According to DFT-r2SCAN, a neutral Ca monovacancy (V_Ca) (next to 2 Au and 5 Ga) in orthorhombic Ca4AuGa3 (Pmm2) (supercell size: 32 atoms) has a DOS within ~0.4 eV of EF of 0.624 states/eV per atom.
At the v2-sregTM level, Cl substituting for O in Rb2AcOsO6 (Fm-3m) (16.7% Cl) shows a DOS within ~0.4 eV of EF of 0.659 states/eV per atom.
According to DFT-PBEsol, Zn-site Ag (Ag_Zn) (next to 4 Nb and 8 Zn) in tetragonal ZrNbZn6 (P4/mmm) (site fraction 1/24) has a DOS within ~0.4 eV of EF of 0.567 states/eV per atom.
At the DFT-r2SCAN level, Rh2Ga2Ge (P-3m1) shows a DOS within ~0.4 eV of EF of 0.481 states/eV per atom.
According to DFT-PBEsol, Sr-site Y (Y_Sr) in tetragonal SrCaBi6 (P4/mmm) (site fraction 1/4) (remark: doubtful) has a DOS within ~0.4 eV of EF of 0.539 states/eV per atom.
At the DFT-PBEsol level, monoclinic Ni4Fe4CoPd5 (Pm) shows a DOS within ~0.4 eV of EF of 1.185 states/eV per atom, an electron spin polarization in an energy window around EF of -53.94 %, a largest local magnetic moment (spin contribution) of 2.804 Bohr magnetons and a ΔH_mix relative to Ni2Fe2Co3 (R3m) and Ni2Fe2Pd3 (R3m) of 19.91 meV atom⁻¹.
According to DFT-PBEsol, a neutral interstitial H atom (H_i) in cubic Ni4CuIn (F-43m) (supercell size: 24 atoms) (remark: not the ground state; doubtful) has a DOS within ~0.4 eV of EF of 0.946 states/eV per atom.
According to DFT-HSE06, a neutral Zn antisite on the Y site (Zn_Y) in tetragonal YZnIn6 (P4/mmm) (supercell size: 32 atoms) has a DOS within ~0.4 eV of EF of 0.409 states/eV per atom.